DFT results

DFT-r2SCAN predicts that the (111) surface of Sr3SiO5 [P4/ncc] has a surface energy σ of 1.11 J m-2.